First-principles data

barium aluminum americium oxide (Ba2AlAmO5) (space group P21) / r2SCAN meta-GGA / mean Bader basin volume (Ba) 24.1 Å³ / mean Bader basin volume (Al) 3.6 Å³ / mean Bader basin volume (Am) 17.6 Å³ / mean Bader basin volume (O) 15.9 Å³
AgAu6Ga2 (space group Amm2) / r2SCAN meta-GGA / mean Bader basin volume (Ag) 15.8 Å³ / mean Bader basin volume (Au) 19.0 Å³ / mean Bader basin volume (Ga) 13.7 Å³
LiAcO4Te (space group P21/m) / r2SCAN meta-GGA / mean Bader basin volume (Li) 3.2 Å³ / mean Bader basin volume (Ac) 21.8 Å³ / mean Bader basin volume (Te) 18.2 Å³ / mean Bader basin volume (O) 16.2 Å³
Sc-Ni-Rh-Al compound Sc2NiRhAl4 (space group Amm2) / r2SCAN meta-GGA / mean Bader basin volume (Sc) 11.6 Å³ / mean Bader basin volume (Ni) 26.8 Å³ / mean Bader basin volume (Rh) 32.5 Å³ / mean Bader basin volume (Al) 12.2 Å³
zirconium titanium sulfide (ZrTi4S8) (space group R-3m) / r2SCAN meta-GGA / mean Bader basin volume (Zr) 12.7 Å³ / mean Bader basin volume (Ti) 9.2 Å³ / mean Bader basin volume (S) 24.5 Å³
Fe-Ag-Ga compound FeAgGa (space group P4/nmm) / r2SCAN meta-GGA / mean Bader basin volume (Fe) 11.8 Å³ / mean Bader basin volume (Ag) 17.6 Å³ / mean Bader basin volume (Ga) 14.1 Å³
barium lanthanum sulfide (BaLaS2) (space group R-3m) / r2SCAN+rVV10 / mean Bader basin volume (Ba) 27.4 Å³ / mean Bader basin volume (La) 22.8 Å³ / mean Bader basin volume (S) 31.5 Å³
Sc4SbTe4 (space group C2/m) / r2SCAN+rVV10 / mean Bader basin volume (Sc) 12.0 Å³ / mean Bader basin volume (Sb) 38.0 Å³ / mean Bader basin volume (Te) 40.4 Å³